| formula | space group | system | theory | remark | result |
|---|---|---|---|---|---|
| Sn₃Pt₂S₁₀ | C2/m | freestanding sheet, layer number N = 1 | LDA | doubtful: it includes the strain energy of another functional's geometry | E_form -0.5 eV atom⁻¹ |
| Zr₄N₃ | C2/m | - | HISS | - | mean density of states in a window of roughly ±0.4 eV centred on EF 0.308 states/eV per atom |
| MgIn₂Se₂Te₂ | C2 | - | PBE0-1/3 | - | polycrystalline shear modulus in the Voigt-Reuss-Hill approximation 14.92 GPa; E_VRH 37.82 GPa; ν_VRH 0.268; polycrystalline longitudinal elastic wave velocity vl 3.099 km/s; speed of sound (shear waves, polycrystal) 1.745 km/s; ΘD (elastic) 181.5 K |
| Ga₂SSe₂ | I4₁md | neutral vacancy on the Se sublattice, 30-atom cell, chemical potentials of the pure elements | r²SCAN+D4+SOC | doubtful: it includes the strain energy of another functional's geometry | E_f 2.4 eV |
| Hf₂ZrIr₉ | P4/mmm | Pd substitutional on Ir (site 3 of 4), with 2.78% palladium | r2SCAN | - | mean density of states in a window of roughly ±0.4 eV centred on EF 0.683 states/eV per atom |
| Pt₄Si | P4/nmm | neutral H interstitial defect, Si-rich limit, 40-atom supercell | r²SCAN+rVV10 | - | E_f 0.4 eV |
| MoSi2-type Au₂Al | - | (100) slab, t_film = 6.7 Å | r2SCAN | - | avg. NN distance rNN 2.613 Å; film thickness measured between the outermost atomic centers 4.897 Å; minimum distance between any two atoms 2.599 Å |
| VW5Mo6 | Immm | (001) surface, 13.3 Å film | HISS | - | vacuum work function 4.8 eV |
| rock-salt TiN | Fm-3m | Al substituting for Ti, 1 in 16 | PBEsol | - | substitutional energy 1.7 eV |
| ordered Cs₀.₅K₀.₅C | Pnma | (010) slab, t_film = 11.7 Å | HSE06 | - | IP 4.1 eV |
| SrBiBS₄ | C2/m | (001) slab, t_film = 14.6 Å | PET-MAD-S 1.6+D3(BJ) (machine-learned potential) | - | γ_surf 0.3 J/m² |
| Sn₃PtS₇Se | Cm | N substitutional on S (site 4 of 5), 1/14 substitution | LDA | doubtful: it includes the strain energy of another functional's geometry | substitutional energy 2.6 eV |